First-principles data

Task: estimate the r²SCAN result for ZrIrPdZn (F-43m).
Answer: bare conduction-electron plasma energy E_p 5.34 eV, position of the lowest plasmon resonance 13.47 eV, −Re(ε)/Im(ε) at a wavelength of 633 nm 0.08, absorptance averaged over the solar spectrum in the opaque limit 42 %, fraction of daylight transmitted by a 10-nm-thick film 37 % and interband ε_2 averaged over 800–2500 nm 35

Q: What does r²SCAN give for MoNi6Cu (P4/mmm)?
A: The reflectance at 450 nm is 68 %, the reflectance at 550 nm is 69 %, the reflectance at 633 nm is 70 % and the reflectance at 650 nm is 70 %.

Q: What does r²SCAN give for BaCrS2 (P4/nmm)?
A: The reflectance at 450 nm is 20 %, the reflectance at 550 nm is 18 %, the reflectance at 633 nm is 16 % and the reflectance at 650 nm is 15 %.

Q: What does r²SCAN+rVV10 give for Cs2AgBr3 (Pnma)?
A: The average volume of cesium atoms by Bader partitioning is 38.3 Å^3, the average volume of silver atoms by Bader partitioning is 24.1 Å^3 and the average volume of bromine atoms by Bader partitioning is 40.9 Å^3.

Q: What does r²SCAN+rVV10 give for RbAgPuSe3 (Cmcm)?
A: The principal component of the electric field gradient at the rubidium site is 1.63 ×10²¹ V/m², the EFG asymmetry parameter η at the Rb site is 0.02, the unsigned quadrupole coupling constant (QCC) of Rb is 5.26 MHz, the highest ν_NQR(Rb) is 2.63 MHz, the principal component of the electric field gradient at the silver site is -3.33 ×10²¹ V/m² and the EFG asymmetry parameter η at the Ag site is 0.12.

Task: estimate the r²SCAN result for Mg2Rh3Ga2 (C2/m).
Answer: ε_2 at 3 eV excluding the intraband (Drude) term 9.3 and ε_2 at 5 eV excluding the intraband (Drude) term 6.3

Task: estimate the r²SCAN shifted to the HSE06 gap result for metavariscite AlPO4·2H2O.
Answer: zero-frequency electronic refractive index 1.55, high-frequency dielectric constant ε_∞ 2.40, real part of the complex refractive index at 589 nm 1.56, optical birefringence (λ → ∞) 0.032, birefringence Δn at 589 nm 0.032 and Abbe value 96
In the lab, it shows a refractive index of 1.561 (metavariscite, at 589 nm, middle principal value, small grains). In the lab, AlPO4(H2O)2 (variscite, Pbca) shows a size of the birefringence of 0.031 (at 589 nm).

Q: What does r²SCAN give for Cu5Sn (C2/m)?
A: The elastic stiffness C11 is 196 GPa, the elastic stiffness C12 is 129 GPa, the elastic stiffness C13 is 98.9 GPa, the elastic stiffness C22 is 158 GPa, the elastic stiffness C23 is 125 GPa and the elastic stiffness C33 is 171 GPa.